DFT results

BaSb2As [C2/m] was studied in r2SCAN+rVV10, where its density of electronic states at εF equals 0.14 per eV per atom. Within r2SCAN, Ba₃GaGe₃ [Imm2] is found to have a density of electronic states at εF of 0.38 per eV per atom. Within r2SCAN, Sc₅ZnAl₄ [P4/mmm] is found to have a density of electronic states at εF of 0.44 per eV per atom. Within r2SCAN, Y₄AuZn₃ [P4/mmm] is found to have a density of electronic states at εF of 0.78 per eV per atom.